r2SCAN+rVV10 run on Ta(NMe2)5 adsorbed on bare Ge(100), with buckled dimers (p(2×2)), undissociated, 0.78 molecules/nm² (remark: partly dissociated, with a bond stretched by over 18%; at best metastable, as a reacted form is lower in r2SCAN+rVV10) finished: shortest adsorbate–surface N–Ge distance = 2.07 angstrom, largest change in tantalum-nitrogen bond length on adsorption = 0.401 angstrom, largest change in carbon-nitrogen bond length on adsorption = 0.038 angstrom, largest change in carbon-hydrogen bond length on adsorption = -0.014 angstrom